crystal, space group, case, functional, remark, result
rhombohedral MnHgSe2, R-3m, -, hybrid DFT (HSE06), -, theoretical bandgap 0.00 eV
AgPSe, Pnma, "(100) surface, 6.1 Å film", DFT (r2SCAN), -, ⟨dNN⟩ 2.290 Å; slab thickness between the outermost nuclei 4.188 Å; shortest nearest-neighbor distance 2.233 Å
tetragonal TiFe2Al5 (100), I4/mmm, 7.8 Å film, DFT-PBEsol, -, theoretical bandgap 0.00 eV
tetragonal Ti3RuPd4, P4/mmm, "substitutional Pt on the Pd site (next to 8 Pd, 1 Ru and 5 Ti), 1 in 16", r²SCAN+SOC, doubtful: it includes the strain energy of another functional's geometry, substitutional energy -0.52 eV